DFT results

Within HSE06+D3(BJ), HfSeTe (space group P3m1) (under uniaxial strain of +3.6% in the [11-20] direction) is found to have a theoretical band gap Eg of 0.00 eV.
Ti3AlC (space group Pm-3m) was studied in r²SCAN (remark: without LO-TO splitting), where its highest Γ-point phonon frequency equals 694 cm^-1.
Within PET-OMat-S (machine-learned potential), LaTi2Ni (space group P4/mmm) is found to have a formation energy per atom of 0.04 eV per atom.
Ta4Ni5Ir3 (space group C2/m) was studied in LDA, where its average volume per atom equals 13.4 Å³/atom.
Ca2GaSn (space group Amm2) was studied in GGA-PBEsol, where its formation energy per atom equals -0.62 eV per atom.
Be2CdZnSe4 (space group P3m1) was studied in AM05, where its electron effective mass m* equals 0.16 m_e.
SrAuSi (space group P-6m2) was studied in HSE, where its electronic DOS in a window of about ±0.2 eV centered on the Fermi energy equals 0.447 states/eV per atom, its average vF equals 6.641 10⁵ m/s, its VRH shear modulus G equals 30.57 GPa, its Young's modulus (Voigt–Reuss–Hill average) equals 79.24 GPa, its single-crystal elastic constant C11 equals 128.4 GPa and its single-crystal elastic constant C12 equals 58.96 GPa.
Within r²SCAN, vacancy-ordered double perovskite cesium zirconium bromide (space group Fm-3m) is found to have a min. optical phonon freq. at Γ (imag. as negative) of 30.19 cm^-1, a mean electronic dielectric constant ε∞ of 3.219, an isotropically averaged refractive index n(λ → ∞) of 1.794 and a signed birefringence (nε − nω) of 0.000.